Calculated properties

1. AgCu<sub>8</sub> (P-31m), uniaxially strained by +0.5% along [1-100]: DFT-r2SCAN mean transverse strain ε<sub>trans</sub> -0.152 %
2. Co<sub>3</sub>Al<sub>2</sub> (R-3m), uniaxially strained by +1.6% along [0001]: DFT-r2SCAN mean transverse strain ε<sub>trans</sub> -0.151 %
3. beta-Si<sub>3</sub>N<sub>4</sub>, uniaxially strained by -1.6% along [0001]: DFT-PBEsol mean transverse strain ε<sub>trans</sub> 0.304 %
4. Ba<sub>2</sub>InBi<sub>5</sub> (I4mm), uniaxially strained by -1.2% along [110]: DFT-PBEsol mean transverse strain ε<sub>trans</sub> 0.509 %
5. triple perovskite Ba<sub>3</sub>NiNb<sub>2</sub>O<sub>9</sub>, uniaxially strained by -0.75% along [11-20]: DFT-r2SCAN mean transverse strain ε<sub>trans</sub> 0.193 %
6. RuRh (P-3m1), uniaxially strained by +3% along [11-20]: DFT-r2SCAN mean transverse strain ε<sub>trans</sub> -0.765 %
7. Cs2LiVI6 (P-3m1), +3% uniaxial strain along [0001]: DFT-r2SCAN mean transverse strain ε<sub>trans</sub> -0.235 %
8. Ba<sub>4</sub>Mg<sub>4</sub>AlGa<sub>3</sub> (I4mm), uniaxially strained by +0.75% along [110]: DFT-r2SCAN mean transverse strain ε<sub>trans</sub> -0.186 %